Computed values

Cl on an inner site of S in free-standing monolayer TiS3 by r2SCAN+rVV10 (remark: depends on the cell's size; a carrier spreads over the cell; a lower bound, as the guest's own compounds aren't counted; not checked against measurements) -> E_f (q = 0, Ti-rich, μ_Cl from Cl2 gas) -2.07 eV, E_f (q = 0, S-rich, μ_Cl from Cl2 gas) -0.58 eV
complex of W_Mo and a nearby H adatom in unsupported monolayer 2H-MoTe2 by rev-vdW-DF2 (remark: the same atoms are lower as another defect; not checked against measurements) -> formation energy when neutral (from bcc W, H2 gas and bcc Mo) 2.17 eV
an adatom of Cs on free-standing monolayer h-BN by HSE06 hybrid DFT (remark: the electrons may not be bound; lacks dispersion, which matters here; not checked against measurements) -> formation enthalpy of the neutral defect with respect to bcc Cs 0.66 eV
Se-site Pb in free-standing 2H-MoSe2 single layer by r2SCAN+rVV10 (remark: not checked against measurements) -> formation energy when neutral, from fcc Pb and solid Se 2.55 eV
Ni on W's site beside a vacancy of S in free-standing monolayer 2H-WS2 by rev-vdW-DF2 (remark: a lower bound, as the guest's own compounds aren't counted; not checked against measurements) -> formation energy in charge state 0, W-rich conditions, with Ni in equilibrium with fcc Ni 4.40 eV, formation energy in charge state 0, S-rich conditions, with Ni in equilibrium with fcc Ni 3.15 eV
Hf-substitutional Fe in freestanding ML 1T-HfSe2 by HSE06 hybrid DFT (remark: depends on the cell's size; a hybrid suits the metal reservoir poorly; not checked against measurements) -> formation energy when neutral (from bcc Fe and hcp Hf) 4.29 eV
adsorbed nickel atom on freestanding single-layer WSe2 (2H phase) under a biaxial tensile strain of 4% by HSE06 hybrid DFT (remark: the same atoms are lower as another defect; a hybrid suits the metal reservoir poorly; not checked against measurements) -> neutral defect formation energy referenced to fcc Ni 1.83 eV
S-substitutional Si in freestanding ML 1T-PtS2 by rev-vdW-DF2 (remark: the same atoms are lower as another defect; a lower bound, as the guest's own compounds aren't counted; not checked against measurements) -> formation energy of the neutral defect under Pt-rich conditions, with μ_Si referenced to diamond-structure Si 0.77 eV, formation energy of the neutral defect under S-rich conditions, with μ_Si referenced to diamond-structure Si 1.27 eV
substrate-free 1L 1T-PtSe2 containing an intralayer Cu interstitial by HSE06 hybrid DFT (remark: the same atoms are lower as another defect; a hybrid suits the metal reservoir poorly; not checked against measurements) -> neutral defect formation energy referenced to fcc Cu 2.13 eV